DFT results

DFT (r2SCAN) predicts that a Cu<sub>Au</sub> center in Ca<sub>2</sub>PtAu (P4/mmm) (1 of 8 replaced) has a density of states within about 0.4 eV of the Fermi energy of 0.420 states/eV per atom.